Simulation summary

Task: estimate the r2SCAN result for CeRh2B2 (space group Fddd).
Answer: calculated band gap 0.00 eV

Q: What does r2SCAN+U give for monoclinic MgCoO₅As (space group C2/c)?
A: The net moment is 0.00 μB/atom.

Q: What does r2SCAN+U give for ZnMnF4 (space group Cmmm)?
A: The largest atomic moment is 4.27 μB, the magnetisation is 0.00 T and the lead of parallel spins over the best other order is -1 meV per magnetic atom.

Q: What does r2SCANh give for monoclinic WHfIn₂O₈ (space group P2)?
A: The calculated least direct gap is 4.18 eV, the density is 8.20 g/cm³ and the energy above competing phases is 2 meV/atom.

Q: What does r2SCAN give for Ru2CrGe (space group Fm-3m) (no spin)?
A: The energy of formation is 0.04 eV/atom.

Q: What does PBE give for tetragonal PtNa₂ (space group I4/mcm)?
A: The energy of formation is -0.17 eV/atom.

Task: estimate the PBE result for hexagonal ScRbCl₃ (space group P6₃/mmc).
Answer: net moment 0.04 μB/atom

Task: estimate the r2SCAN result for orthorhombic Ni₄MoV (space group Pmmm).
Answer: energy of formation -0.13 eV/atom

Q: What does r2SCAN give for trigonal CoLi₂O₂ (space group P-3m1)?
A: The energy of formation is -1.62 eV/atom.

Task: estimate the optB86b-vdW result for tetragonal praseodymium oxyiodide (space group P4/nmm) (remark: 4f moments left out).
Answer: net moment 0.00 μB/atom

Q: What does r2SCAN+D4 give for LuO(OH) (space group Pmn21)?
A: The volume is 10.8 Å³/atom.

Task: estimate the PBE result for rhombohedral MnLi₂TeO₆ (space group R3).
Answer: largest atomic moment 2.37 μB, magnetisation 0.36 T and lead of parallel spins over the best other order 0.4 meV per magnetic atom

Q: What does PBE give for tetragonal Be₄CdS₅ (space group I-4m2)?
A: The volume is 16.4 Å³/atom.

Task: estimate the r2SCAN result for perovskite strontium germanate.
Answer: density 6.29 g/cm³, energy above competing phases 84 meV/atom and cohesive energy 5.28 eV/atom
Experiment gives SrGeO3 (triclinic, P-1) a density of 4.47 g/cm³ (direct density measurement).

Q: What does PBEsol+DMFT at 600 K, paramagnetic give for monoclinic CrAl₂Zn₃O₈ (space group C2/m) (double counting: following, kelvin: 600)?
A: The gap of the paramagnet by DMFT is 0.0 eV, the paramagnet's largest lasting local moment along one axis by DMFT is 2.1 μB and the largest instantaneous local moment along one axis by DMFT is 2.45 μB.

Task: estimate the HSE06 result for Na2TiTeO6 (space group P21/c).
Answer: calculated band gap 3.61 eV

Task: estimate the r2SCAN+rVV10 result for monoclinic In₂Pd₃MgLi₂ (space group Pm).
Answer: volume 16.1 Å³/atom

Task: estimate the r2SCAN+U result for orthorhombic Fe₂PO₄Cl (space group Fddd).
Answer: energy of formation -1.85 eV/atom

Task: estimate the r2SCAN+rVV10 result for orthorhombic Tl₂GeTe₄ (space group I222).
Answer: volume 35.0 Å³/atom

Q: What does PBE give for cubic InTi₃ (space group Pm-3m)?
A: The energy of formation is -0.12 eV/atom.

Q: What does r2SCAN give for cubic Ru₃ZrC (space group Pm-3m)?
A: The volume is 13.5 Å³/atom.

Task: estimate the HSEsol result for BaPb2F6 (space group P-62c).
Answer: calculated least direct gap 5.64 eV, calculated band gap with spin-orbit coupling 4.91 eV, density 7.79 g/cm³ and energy above competing phases 36 meV/atom

Q: What does r2SCAN give for Na3AuNb2O4 (space group R-3m)?
A: The energy of formation is -1.99 eV/atom.

Q: What does r2SCAN give for hexagonal CdRu₃Lu₂ (space group P6₃/mmc)?
A: The net moment is 0.00 μB/atom.